Calculated properties

At the DD-RSH-CAM level, Gd on Ti's site in tetragonal BaTiO3 (P4mm) (remark: the perfect host is probably unstable at 0 K; a further charge may be stable; this method missed its lab check) shows a maximum stable charge state, q_max of 1 e and a q_min (lowest stable charge state) of -1 e. According to B3LYP-D4/C-PCM with no outer waters, aqueous [V(H3SiO4)(H2O)5]²⁺ (octahedral, triplet, ligand bound by 1 O, protonated at O ×3; ligand, in any protonation state: silicate) has a length of the O–H bond to the most positive H atom of 0.972 Å, a ZPVE of 454.9 kJ/mol and a V coordination number of 6. According to a collision-limit estimate on ωB97M(2)//PBE0-D3(BJ), the gas-phase reaction Hf(tBu)(OMe)3 → Hf(OMe)3 + tBu (remark: not checked against measurements) has an upper bound on log10(k∞/s⁻¹) at 200 °C of -10.1, an upper bound on log10(k∞/s⁻¹) at 300 °C of -4.7 and an upper bound on log10(k∞/s⁻¹) at 400 °C of -1.0. According to ωB97M-V//r2SCAN+rVV10, the etch reaction InF3(s) + 3 Hacnac(g) → In(acnac)3(g) + 3 HF(g) (acnac = 4-iminopent-2-en-2-olate) of InF₃ (bulk) (R-3c) (remark: only r2SCAN+rVV10 has a lab check's verdict) has an overall reaction energy, normalised to the number of atoms removed of 2.20 eV. According to r2SCAN+rVV10//rev-vdW-DF2, CHCHCCHCCH* + O* → CHCCHCCHC* + OH* on Rh(100) (remark: not checked against measurements) has a reaction energy with each species adsorbed separately of -0.01 eV. At the HSE06-D3(BJ)//r2SCAN+rVV10 level, the etch step (*Si)2SiF2 + F2(g) → (*Si)SiF3 + *SiF (F2 breaking the Si-Si back bond; once the site has reacted with 1 F2) on fluorine-passivated Si₀.₅Ge₀.₅(100)-2×1 surface with a single F bonded to every dimer atom (at the Si that starts bonded to F at 1.59, F at 1.59, Si at 2.33 and Si at 2.34 Å, whose 2.34 Å bond breaks, 1.22 nm² cell) (remark: not checked against measurements; one random arrangement of the alloy) shows an adsorption energy of the pre-reaction complex (negative if exothermic) of -0.01 eV, a ΔE (separated reactants → product) of -7.35 eV and a reaction energy from separated reactants to product at the most favorable site found of -7.51 eV. At the DFT-PBEsol level, randomly placed Pt atoms on Ru sites in Ru (P63/mmc) (3.1 per 100 lattice sites) shows a ρ_calc of 13.0 g/cm3 and a volume change relative to the perfect crystal with the same number of lattice sites (uncertainty at least 0.5 percentage points) of 0.3 %. According to LAK on r2SCAN geometries, an In atom (bonded to 6 O; 3.52 Å from the defect) at interstitial H (charge -1; as H on metal; nearest metals Ga at 1.5 Å, Ga at 2.2 Å, Ga at 2.6 Å, Ga at 3.2 Å and Ga at 3.3 Å) in In-Ga-O in the amorphous phase (In:Ga at. ratio 1:5) (remark: such values missed their lab check, which had only other elements; a learned potential made the glass; usually not the lowest form at this charge) has a C_Q(¹¹⁵In) of 194 MHz. According to r2SCAN+rVV10, polar orthorhombic (Pca21) HfO2 with Al on 12.5% of the cation sites and compensating vacancies on 3.12% of the O sites ((111) film at -2% biaxial strain, one quasi-random Hf28Al4O62 cell, uniform polarization reversal through the tetragonal structure) (remark: this method missed its lab check; a more distorted form of the stress-free polar phase is lower; the path passes a structure below both polar states; the tetragonal structure is distorted; real films switch at far lower fields) has an Ec (intrinsic, max. path slope, forward) of 12.8 MV/cm and a theoretical intrinsic coercivity from the steepest slope of the polarization-reversal path, backward of 23.3 MV/cm. According to HSE06 on r2SCAN geometries, an O atom (bonded to 1 Ga and 2 Zn; 3.69 Å from the defect) at an O vacancy holding one H (charge +1; as H on metal; the missing O was bonded to 2 Ga and 1 Zn; nearest metals Ga at 1.6 Å, Zn at 1.9 Å, Ga at 2.1 Å, Zn at 3.4 Å and Zn at 3.7 Å) in amorphous Ga-Zn oxide (Ga:Zn = 2:1) (remark: such values missed their lab check; a learned potential made the glass) has a C_Q (e²qQ/h) of ¹⁷O of 6.76 MHz. According to PBE0-D3(BJ)/SMD//B3LYP-D4, neutral Sc–O bond hydrolysis in Sc(OH)₂(H₂O)–OSc(OH)₂(H₂O) (Sc₂O₃ cluster model) in water (3 further explicit waters, in pure water, hydrolysis) (remark: this method missed its lab check; the metal has fewer neighbors than in many solids, so may react far more easily than its film; the metal may hold too few waters; ωB97M-V's barriers on metals are below measured ones; forms with a further bridge, which can be much lower, were left out) has an activation free energy at 25 °C (largest rise from the reactants or any earlier minimum) of 28.2 kJ/mol and a log10 of the Eyring rate constant per bond (s⁻¹) in pure water at 25 °C of 7.8. According to r2SCAN+rVV10, the band of the skeletal bend at CH bonded to two C and Ru (mixed with the bend of CH bonded to two C and Ru; the 2nd highest in wavenumber of 3 such; one mode per cell) at the reacting site after the step Ru(EtCp)2 → C14H17Ru* + H* (Ru(EtCp)2 dissociates at a C-H bond of an ethyl's CH3) on Ir(111), with a quarter layer of O in fcc hollows (2×2) (1.0 nm² cell) (remark: the product may have lower forms) has a proportion of the band due to the named motion of 39 %. At the rev-vdW-DF2//r2SCAN+rVV10 level, the reaction Sn* + 4 F* + NMe3(g) → Sn vacancy + SnF4(NMe3)(g) at a top Sn atom (originally bonded to 6 F) on (001) facet of SnF₄ (1.65 nm² cell) (remark: not checked against measurements) shows an overall reaction energy, normalised to the number of atoms removed of 1.85 eV. According to PBEsol ΔSCF on r2SCAN+rVV10 geometries, a C atom (in CH3; bonded to 3 H, and to Pt of the surface; one of 2 alike) of reacted InMe3 (split into CH3In (on Pt) and 2 × CH3 (on Pt)) on pristine Pt(111) (coverage 0.94 per nm²) (remark: its lab check passed, but had no case like this; other products may be lower) has a C 1s core-level binding energy relative to EF (calibrated against one experimental peak) of 283.08 eV. According to r2SCAN on HSE06 geometries, an interstitial Ir atom (Irᵢ) in wurtzite GaN (P6₃mc, #186) (charge +2, spin 1/2, about Cs symmetry, nucleus: Ga with 3 N at 1.86 to 2.08 Å and 1 Ir at 2.33 Å, 2.33 Å from the atom with the most spin, mean of 2 alike) (remark: this charge is never the stable one) has a nuclear quadrupole coupling constant (NQCC) of gallium-69 of 60.6 MHz and a Voronoi spin population of the atom of 0.000 electrons. At the DFT-r2SCAN level, Fe interstitial migration in TiSi₂ (Cmcm, #63) (axes a < c < b) (remark: a structure wasn't relaxed in its final electronic state) shows a net Bader charge of the Fe atom in the transition state of -1.32 e, a magnetic moment of Fe at the transition state of 0 μ_B, a transition-state relaxation volume of 20.4 Å^3, a d_min(Fe-Ti) at the TS of 2.02 Å and a d_min(Fe-Si) at the TS of 2.09 Å.